Calculated properties

F on O's site in Ag2BiO3 (Pnn2) (site 4c at 0.11 0.71 0.51) was studied in r2SCAN with HSE06 band edges (remark: further charges may be stable), where its transition level ε(+1/-1) measured from the VBM equals 0.75 eV and its transition level ε(+1/-1) measured down from the CBM equals 0.83 eV.
Within hybrid DFT (HSE06), an In interstitial in In6WO12 (R-3, No. 148) (remark: further charges may be stable) is found to have a transition level ε(+3/+2) measured from the VBM of 3.39 eV and a transition level ε(+3/+2) measured down from the CBM of 0.37 eV.
Interstitial Cu in GaF3 (R-3c) was studied in hybrid DFT (HSE06) (remark: further charges may be stable), where its transition level ε(+2/+1) measured from the VBM equals 3.86 eV and its transition level ε(+2/+1) measured down from the CBM equals 3.89 eV.
Within r2SCAN with HSE06 band edges, substitutional N on the S site in calcium zinc oxysulfide (P6_3mc, No. 186) is found to have a transition level ε(0/-1) measured from the VBM of 1.14 eV and a transition level ε(0/-1) measured down from the CBM of 2.90 eV.
N vacancy in Ga27As26N (P1) was studied in DD-RSH-CAM, where its transition level ε(+1/-1) measured from the VBM equals 0.74 eV and its transition level ε(+1/-1) measured down from the CBM equals 0.44 eV.
Te on Zn's site in Zn2Te3O8 (C2/c) was studied in DD-RSH-CAM, where its transition level ε(+2/0) measured from the VBM equals 3.45 eV, its transition level ε(+2/0) measured down from the CBM equals 2.44 eV, its transition level ε(0/-2) measured from the VBM equals 3.59 eV and its transition level ε(0/-2) measured down from the CBM equals 2.30 eV.
S on P's site next to Sn on In's site in zinc-blende InP (F-43m) was studied in hybrid DFT (HSE06), where its transition level ε(+2/0) measured from the VBM equals 1.11 eV and its transition level ε(+2/0) measured down from the CBM equals 0.24 eV.
Substitutional Sr on the Ga site in zinc-blende gallium monoarsenide was studied in r2SCAN with HSE06 band edges, where its transition level ε(0/-1) measured from the VBM equals 0.50 eV and its transition level ε(0/-1) measured down from the CBM equals 0.85 eV.